* surface-hydroxylated m-HfO2(-111) (2.3 OH_t and 2.3 OH_br per nm²), intact adsorbed SiH2, coverage 0.76 per nm²: r2SCAN on r2SCAN+rVV10 geometries adsorption-induced vacuum level shift ΔE_vac (relative to the surface without adsorbate) 0.07 eV